We ran r2SCAN meta-GGA on BaMo₂O₄(PO₄)₂ [P2₁/c] and found that its elastic constant (C44) is 33.8 GPa, its elastic constant (C55) is 45.8 GPa, its elastic constant (C66) is 34.2 GPa, its elastic constant (C15) is -10.2 GPa, its elastic constant (C25) is 5.9 GPa and its elastic constant (C35) is -22.1 GPa.
When HgC₁₂N₆H₈Cl₂ [P1̄] is calculated with r2SCAN+rVV10, the elastic constant (C11) is 35.4 GPa, the elastic constant (C12) is 12.9 GPa, the elastic constant (C13) is 12.1 GPa, the elastic constant (C22) is 15.4 GPa, the elastic constant (C23) is 10.4 GPa and the elastic constant (C33) is 19.2 GPa.
When BaZn₂Ti₂O₇ [Imm2] is calculated with r2SCAN meta-GGA, the elastic constant (C44) is 56.0 GPa, the elastic constant (C55) is 55.7 GPa and the elastic constant (C66) is 88.3 GPa.
When Ca₅Pd₆P₆ [Pmma] is calculated with r2SCAN meta-GGA, the elastic constant (C11) is 122 GPa, the elastic constant (C12) is 52.0 GPa, the elastic constant (C13) is 54.7 GPa, the elastic constant (C22) is 187 GPa, the elastic constant (C23) is 99.4 GPa and the elastic constant (C33) is 197 GPa.